Crystal & Symmetry & System & expt. & Functional & Remark & Result \\
\hline
ordered Sn$_{0.75}$Ge$_{0.25}$O & Cm & at p = 2 GPa & - & LDA & - & average electron effective mass 0.27 m_e \\
CuPt-type In$_{0.5}$Ga$_{0.5}$As & - & biaxially strained by +3.6% in the (0001) plane, cell otherwise fixed & In0.5Ga0.5As (alloy, F-43m): band gap = 0.72 eV (polycrystal, 300 K, direct, n = 5e16 to 2.5e18 cm-3, photoconductivity) & PBE0 & doubtful: the run may have ended in a false, metastable or unconverged electronic or spin state & computed minimum direct energy gap 0.861 eV \\
TaNb$_3$As$_2$P$_2$ & Cm & (001) in-plane biaxial strain of +2% & - & PBEsol & - & V/N 17 Å³/atom \\
SnMoS$_4$ & P2/m & - & - & MACE-MPA-0 (machine-learned potential) & doubtful: it includes the strain energy of another functional's geometry & formation energy per atom -0.4 eV per atom \\
BiSb$_3$Te$_6$ & R3m & (0001) in-plane biaxial strain of -0.5% & - & PBE+D3(BJ) & - & lattice parameter along the a axis 4.280 angstrom; unit-cell edge length c 60.20 angstrom; theoretical density 6.991 g cm⁻³; average nearest-neighbour interatomic distance 3.044 angstrom; shortest center-to-vertex distance in the Bi coordination polyhedron 3.055 angstrom; maximum distance from Bi to its first-shell neighbors 3.228 angstrom \\
Hf$_5$TaN$_6$ & Amm2 & biaxially strained by +1.6% in the (001) plane, cell otherwise fixed & - & PBE & - & computed E$_{gap}$ 0.0 eV \\
cubic indium nitride & - & (001) in-plane biaxial strain of -1% & - & GFN1-xTB (tight binding) & - & E$_{strain}$ 1.155 meV/atom; ⟨σ$_∥$⟩ (tension positive) -1.071 GPa \\
Na$_2$Co$_2$O$_3$ & P2$_1$/c & - & - & r²SCAN & - & maximum spin magnetic moment on a single atom 2.490 μB \\